β-Si3N4(0001) with 6.0 OH/nm² and 6.0 NH/nm², bis(ethylcyclopentadienyl)ruthenium adsorbed on a full inhibitor layer of (dimethylamino)trimethylsilane (bound by SiMe3(NMe2) + H* → SiC3H9* + C2H7N; 2.0 per nm²), 1.50 nm² surface unit cell; transition-state theory on rev-vdW-DF2//r²SCAN+rVV10 (remark: not checked against measurements; the slab has a lower form; with estimated vibrations); 150 °C rate constant for desorption as the intact molecule, as log10(k/s⁻¹) 12.9
tetragonal (P42/nmc) HfO2 with uncompensated O vacancies on 1.56% of the O sites, Hf32O63 supercell, cell shape and volume relaxed to zero stress; r²SCAN+rVV10; ρ 10.605 g cm⁻³; effective polar phonon frequency 150 cm⁻¹
the gas-phase dissociative electron attachment e⁻ + GaHMe → GaH⁻ + CH3; CCSD(T)//ωB97X-D3(BJ) (remark: not checked against measurements); thermochemical threshold at 0 K 1.31 eV
planar-constrained hexagonal h-Al0.83Sc0.17N with 4.17% of the cations replaced by In, σ = 0, single SQS configuration, Al38Sc8In2N48; r²SCAN+rVV10; volume/cation 21.03 Å³; c/a ratio 1.262
a-SiO_x with x = 1.75 (simulation cell: Si40O70), reaction Si-O + H2O → Si-OH + H-O of one molecule with one Si-O bond, single typical site: bond length 1.63 Å, Si under attack with 4 O neighbors, departing O with 2 Si neighbors and a bond angle of 139°; PBE0-D3(BJ) on r²SCAN+rVV10 geometries (remark: the glass is a bond-switching model); theoretical band gap at Γ of the host cell before the molecule is added 6.37 eV; theoretical Γ-point band gap of the supercell in the pre-reaction complex 6.37 eV; theoretical product-state energy gap of the cell at the Gamma point 6.50 eV
bare Ru(0001), reaction nPrCOOH → C4H7O2* + H* (by O-H scission; nPrCOOH = butanoic acid), 1.01 nm² cell; optB88-vdW//r²SCAN+rVV10 (remark: not checked against measurements); ΔEr for forming the adsorbed products from the non-interacting reactants, with the surface annealed -2.08 eV
gas-phase negative ion formation via e⁻ + ZnFI → ZnI⁻ + F; ωB97M-V//ωB97X-D3(BJ) (remark: not checked against measurements); thermochemical threshold at 0 K 2.76 eV
hydrogen interstitial defect in amorphous In-Ga-Zn oxide of metal composition In:Ga:Zn = 3:1:2, 168-atom supercell, sample 3; HSE06 + transition-state theory with r²SCAN prefactors (remark: a learned potential made the glass; the activation energy is too high, to judge by measurements; corrected for the glass's own relaxation); base-10 logarithm of the defect diffusivity in cm²/s at 100 °C in the +1 charge state -19.0; base-10 logarithm of the defect diffusivity in cm²/s at 200 °C in the +1 charge state -15.3; base-10 logarithm of the defect diffusivity in cm²/s at 300 °C in the +1 charge state -12.9; base-10 logarithm of the defect diffusivity in cm²/s at 400 °C in the +1 charge state -11.3
amorphous In-Ga-Zn oxide (In:Ga:Zn = 1:1:4), O atom (bonded to 2 In and 1 Zn; 3.35 Å from the defect) at interstitial H (charge +1; as a hydroxyl; nearest metals Ga at 2.4 Å, Zn at 2.6 Å, In at 2.6 Å, Ga at 3.1 Å and Ga at 3.5 Å); r2SCAN (remark: not checked against measurements; a learned potential made the glass; without the cell's charged background, about 0.2 eV higher per unit of positive charge; with the core hole its sign may differ); initial-state oxygen 1s core-electron binding energy minus its mean value in the film without defects -0.16 eV; change in the atom's initial-state O 1s binding energy on introducing the defect 0.09 eV
neutral O atom interacting with a neutral Ca atom in vacuum, lowest electronic state found, relative to the separated-atom limit; scalar-relativistic ωB97M-V (remark: not checked against measurements); energy relative to the separated atoms at R = 0.35 Å 1031.5 eV; energy relative to the separated atoms at R = 0.4 Å 752.5 eV; energy relative to the separated atoms at R = 0.45 Å 565.8 eV; energy relative to the separated atoms at R = 0.5 Å 427.7 eV; energy relative to the separated atoms at R = 0.6 Å 238.0 eV; energy relative to the separated atoms at R = 0.7 Å 130.8 eV
reactant complex of the gas-phase reaction Ti(N(CH3)2)4 + C6H5OH → Ti(OC6H5)(N(CH3)2)3 + HN(CH3)2, singlet; second reactant: a molecular model of a phenolic hydroxyl; surface modeled: an oxidised carbon mask, or a resist; ωB97X-D3(BJ); entropy with respect to the infinitely separated reactants (298 K, 1 bar) -181.3 J/(mol K); Hirshfeld charge of the first reactant fragment 0.10 e
bare RuAl(110), surface Ru atom (bonded to H, 6 Al and 4 Ru, and to Si of the adsorbate; 0.2 Å above the adsorbate-free surface's top heavy atom) beside reacted SiH(NMe2)3 (split into C6H18N3Si (on Ru) and H (on Ru)), coverage 1.00 per nm²; PBEsol ΔSCF on r²SCAN+rVV10 geometries (remark: its lab check passed, but had no case like this; its calibration, in a metal, may not carry over; other products may be lower); Ru 3d5/2 core-level binding energy (CLBE, Fermi-level reference, aligned to one measured peak) 278.94 eV